Computed values

| Compound | Symmetry | Case | Functional | Remark | Result |
|---|---|---|---|---|---|
| polar orthorhombic (Pca21) HfO2 with La on 6.25% of the cation sites and Ta on 6.25% of the cation sites | - | stress-free, one quasi-random Hf28La2Ta2O64 cell, uniform polarization reversal with oxygen crossing the cation planes, through Pbcm | LDA | the same calculation in r2SCAN+rVV10 missed its lab check; real films switch at far lower fields | intrinsic coercive field from the path's steepest slope (forward) 18.8 MV/cm; intrinsic coercive field from the path's steepest slope (backward) 18.1 MV/cm |
| bare, unpassivated (110) RuAl | - | surface Ru atom (bonded to H, 6 Al and 4 Ru, and to Si of the adsorbate; 0.2 Å above the adsorbate-free surface's top heavy atom) beside intact adsorbed SiH3, coverage 1.00 per nm² | RPBE ΔSCF on r²SCAN+rVV10 geometries | its lab check passed, but had no case like this; partly dissociated, with a bond stretched by over 18%; at best metastable, as a reacted form is lower | core-level Ru 3d5/2 binding-energy shift (relative to the substrate's own line) 0.29 eV |
| hydroxylated monoclinic ZrO2(-111), with 4.5 bridging OH per nm² | - | reaction HfCl4 → HfCl3* + Cl*, 1.33 nm² cell | ωB97M-V//r²SCAN+rVV10 | r2SCAN+rVV10 missed its lab check on barriers; an unconfirmed saddle; the saddle may be that of another motion | transition-state energy (relative to the separated reactants) -2.31 eV |
| 180° polarization domain wall on (11-20) in wurtzite-structure AlP | - | the armchair inversion boundary, at -3% biaxial strain across the polar axis | r²SCAN+rVV10 | not checked against measurements; small changes of the gap are unreliable | calculated band gap (of a single domain, on the supercell's k-mesh) 2.05 eV; calculated band gap (with the walls, on the supercell's k-mesh) 2.12 eV; valence band edge relative to a single domain's -0.04 eV; conduction band edge relative to a single domain's 0.04 eV |
| In-Ga-Zn oxide (amorphous, 1:4:1 metal atomic ratio) | - | O atom (bonded to 3 Ga and 1 Zn; to 1 In and 2 Ga without the defect; 3.34 Å from the defect) at an O vacancy holding one H (charge -1; as H on metal; the missing O was bonded to 3 Ga; nearest metals Ga at 1.8 Å, Ga at 2.0 Å, Ga at 2.3 Å, In at 2.8 Å and Ga at 2.9 Å) | r²SCAN | not checked against measurements; a learned potential made the glass; metals trap two of the electrons, and in HSE06 such forms are almost never as stable as charge +1; includes a lasting rearrangement of the glass; without the cell's charged background, about 0.2 eV higher per unit of positive charge; with the core hole its sign may differ | initial-state O 1s binding-energy shift (relative to its element's mean in the defect-free film) -0.08 eV; initial-state O 1s binding-energy shift (relative to the same atom without the defect) -0.06 eV |
| aqueous-phase reaction of HF and H3O⁺ with the Si cluster model Si(SiH3)F2-SiH3 that breaks the Si–Si bond | - | 3 further explicit waters, etchant at 1 mol/L, its parts already together, associative path | DLPNO-CCSD(T)/CBS//B3LYP-D4 plus ωB97M-V/SMD solvation | this method missed its lab check; the change with temperature is unreliable | log10 of the Eyring rate per bond in s⁻¹ (80 °C, 1 mol/L of preassociated etchant) -6.3 |
| bare W(110) | - | tetrakis(ethylmethylamido)hafnium adsorbed on a full inhibitor layer of 3-hexyne (bound by hexyne → C6H9* + ½ H2; 3.4 per nm²), 1.48 nm² cell | r²SCAN+rVV10 | not checked against measurements | molecular adsorption energy (negative if bound) -0.85 eV |
| SiH3OC(CH3)(CHC(CH3)(O))* → acac* + SiH3* on Rh(211) | - | acac: acetylacetonate | harmonic transition-state theory on r²SCAN+rVV10//rev-vdW-DF2 | the same calculation in rev-vdW-DF2 missed its lab check on barriers; a lower, chelated state may have been missed; the path may rise further; it probably has a faster way to split; only an estimate, as no saddle converged; the slab's lower magnetic state isn't used; further bonds break past the saddle | log10 of the forward rate constant in s⁻¹ (200 °C) 11.8; log10 of the forward rate constant in s⁻¹ (300 °C) 12.0; log10 of the forward rate constant in s⁻¹ (400 °C) 12.1 |
| transition state of the gas-phase reaction HF + Si(OH)3(Si(OH)3) → SiH(OH)3 + SiF(OH)3 | - | singlet path; second reactant: a molecular model of an oxygen vacancy, which is an Si-Si bond; surface modeled: silica | ωB97X-D3(BJ) | - | magnitude of the imaginary frequency 1053 cm-1; H-Si distance (additional bond between the two reactants) 1.73 Å; H-Si Mayer bond order (additional bond between the two reactants) 0.27; total Hirshfeld charge on the first reactant's atoms -0.20 e |
| the aqueous cleavage of the Si-O bond of Si(OSiH3)2(CH3)-OSiH3 (a cluster model of a low-k organosilicate) by HF with H3O⁺ | - | 3 further explicit waters, etchant at 1 mol/L, its parts already together, direct path with no adduct | r²SCAN-D4/SMD//B3LYP-D4 | this method missed its lab check | Gibbs energy of the reactant complex relative to the separated reactants (25 °C) 31.1 kJ/mol; Gibbs energy of the transition state relative to the separated reactants (Si-F forms, Si-O breaks and 3 H transfers, 25 °C) 82.5 kJ/mol; Gibbs energy of the product complex relative to the separated reactants (25 °C) 26.5 kJ/mol |
| Zr adatom on a freestanding 2H-MoS2 monolayer | - | - | HSE | the same atoms are lower as another defect; such sites, shapes and spins missed their lab check | net spin moment (charge +2) 2 μB; distance from the Zr atom to its nearest neighbour, S (charge +2) 2.50 Å; height of the Zr atom above the sheet's outer atomic plane (charge +2) 1.66 Å; Bader charge of the Zr atom (charge +2) 1.52 e; net spin moment (charge +1) 3 μB; distance from the Zr atom to its nearest neighbour, S (charge +1) 2.44 Å |
| SiO2/Si0.5Ge0.5(001) stack with the Si0.5Ge0.5 coherently strained to silicon | - | Ge atom (bonded to 2 Si at 2.38 Å and 2 Ge at 2.41 to 2.42 Å; 9.0 Å into the Si0.5Ge0.5 from the interface) in a stack | HSE | one small model of the interface; the alloy is an ordered stand-in | intrinsic-atomic-orbital (IAO) charge of Ge (ground state) -0.05 e |
| reaction cyclo[CH(SiI3)CHCHCHCH]* → cyclo[CH(SiI2)CHCHCHCH]* + I* on Si-terminated NiSi2(111) | - | - | RPBE//rev-vdW-DF2 | not checked against measurements | reaction energy (each species adsorbed separately) -0.76 eV |
| isolated Pd⁰–Re⁰ atom pair | - | lowest electronic state found, spin-unrestricted | scalar-relativistic r²SCAN | - | expectation value of S² (0.9 Å apart) 3.81; expectation value of S² (1 Å apart) 3.79; expectation value of S² (1.1 Å apart) 1.45; expectation value of S² (1.2 Å apart) 0.76; expectation value of S² (1.3 Å apart) 0.76; expectation value of S² (1.4 Å apart) 0.76 |
| polar orthorhombic (Pca21) HfO2 with Ca on 3.12% of the cation sites and compensating vacancies on 1.56% of the O sites | - | (111) film at +3% biaxial strain, one quasi-random Hf31CaO63 cell, single domain, axis 1 the long one and 3 along the polarization as counted from fluorite | GGA-PBEsol | not checked against measurements | elastic constant C44 65 GPa; elastic constant C55 39 GPa; elastic constant C66 81 GPa |
| gas-phase reaction Ru(EtCp)Me(CO)2 → Ru(EtCp)Me(CO) + CO | - | - | a collision-limit estimate on ωB97M(2)//PBE0-D3(BJ) | not checked against measurements | log10 of an upper bound on the high-pressure rate constant in s⁻¹ (200 °C) -4.6; log10 of an upper bound on the high-pressure rate constant in s⁻¹ (300 °C) -0.6; log10 of an upper bound on the high-pressure rate constant in s⁻¹ (400 °C) 2.2 |
| the reaction Al(CH3)F* → AlF* + CH3* on Mo(111) | - | - | r²SCAN+rVV10//rev-vdW-DF2 | this method puts whole depositions too far uphill | reaction energy (each species adsorbed separately) 0.00 eV |
| the reaction Al(N(CH3)2)I* → Al(N(CH3)2)* + I* on Al-terminated Al3Ta(110) | - | - | harmonic transition-state theory on r²SCAN+rVV10//rev-vdW-DF2 | the same calculation in rev-vdW-DF2 missed its lab check on barriers | log10 of the forward rate constant in s⁻¹ (200 °C) 3.2; log10 of the forward rate constant in s⁻¹ (300 °C) 4.8; log10 of the forward rate constant in s⁻¹ (400 °C) 5.9; log10 of the backward rate constant in s⁻¹ (300 °C, per site at unit coverages) 11.7 |
| H_O in a-InGaO (In:Ga = 1:1) | - | charge +1, with H bonded to Ga at 1.56 Å, Ga at 2.08 Å, and 2.39 Å from the nearest O | r²SCAN | a learned potential made the glass; this method's wavenumbers just missed their lab check | highest harmonic wavenumber of H 1930 cm-1; Bader charge of H -0.43 e |
| AlH2Br on Al/Sc-terminated Al3Sc(111) | - | - | rev-vdW-DF2 | some starts fell apart, so it may be short-lived | shortest bond from adsorbate Al to surface Al 2.64 Å; shortest bond from adsorbate Al to surface Sc 3.10 Å; shortest bond from adsorbate Br to surface Sc 2.76 Å; shortest bond from adsorbate H to surface Al 1.81 Å; Al-Br bond length within the adsorbate 2.43 Å; longest Al-H bond length within the adsorbate 1.73 Å |
| pristine Ru(0001) | - | reaction HfCp(NMe2)3 → Hf(C5H5)(NMe2)2* + NMe2* (HfCp(NMe2)3 = (cyclopentadienyl)tris(dimethylamido)hafnium) at a full inhibitor layer of 1,3-dimethylimidazol-2-ylidene (bound by IMe → C5H7N2* + ½ H2; 3.8 per nm²), less one molecule per cell,, 1.57 nm² cell, gas at 10 Pa | transition-state theory on optB88-vdW//r²SCAN+rVV10 | not checked against measurements; with estimated vibrations | log10 of the rate constant of the reaction from the adsorbed state in s⁻¹ (250 °C) -19.6 |
| diamond cubic silicon | Fd-3m | substitutional Na dopant | DD-RSH-CAM | - | distance from the Na atom to its nearest neighbour, Si (charge -2) 2.67 Å; displacement of the Na atom from the lattice site (charge -2) 1.08 Å |
| SiH2I2* dissociation into SiH2I* and I* on the Si-terminated (112) surface of tetragonal MoSi2 with 12.1 preadsorbed O atoms per nm² | - | 1.24 nm² cell | harmonic transition-state theory on optB88-vdW//rev-vdW-DF2 | the same calculation in rev-vdW-DF2 missed its lab check on clean surfaces' barriers; the layer has a lower arrangement that the search missed; the barrier may be too high, as the path starts above the reactants' lowest state; the surface itself rearranges; the layer rearranges into a higher form than its reference, and a lower one may exist; may include a further rebuilding of the surface | log10 of the reaction probability per collision from the gas (300 °C, if the layer doesn't block it) -32.3 |
| C6H6/Cu(111) | - | - | RPBE//rev-vdW-DF2 | the same calculation in rev-vdW-DF2 missed its lab check | adsorption energy (negative if bound) 0.47 eV; formation energy (against CH4(g) and H2(g)) 7.47 eV |